First-principles data

* amorphous SiO$_{2}$ bearing OH, in a rearranged configuration, recoil ejection of Si(OH) from the surface, Si(OH) with 3 Si-O bonds to the surface given a translational kick straight out along the normal, its Si starting 1.69 Å under the highest atom, in a 1.45 nm² cell at 0 K: r2SCAN molecular dynamics (remark: not checked against measurements; a learned potential made the glass) estimated residual outward kinetic energy of Si(OH) after escape, for a recoil energy of 25.65 eV 2.34 eV, estimated residual outward kinetic energy of Si(OH) after escape, for a recoil energy of 27.75 eV 5.90 eV